Computed values

Crystal  Case  Functional  Remark  Base-10 logarithm of the uptake rate on Ru(0001) relative to Ta₂O₅ at 150 °C  Base-10 logarithm of the uptake rate on Ru(0001) relative to Ta₂O₅ at 250 °C  Base-10 logarithm of the uptake rate on Ru(0001) relative to Ta₂O₅ at 350 °C
bare Ru(0001) versus amorphous Ta2O5 with 4.7 OH per nm²  initial uptake of tricarbonyl(1,3-cyclohexadiene)ruthenium with no inhibitor, precursor at 10 Pa  transition-state theory on rev-vdW-DF2//r2SCAN+rVV10 (no better than guessing on published processes)  this method missed its lab check on sticking probabilities; first steps on ideal surfaces, not a film's selectivity; one patch of a glass that a learned potential made; the slab has a lower form; this approach missed its lab check on selectivity; uptake on Ru(0001) may be too high; uptake on Ta2O5 may be too low  14.2  12.5  11.3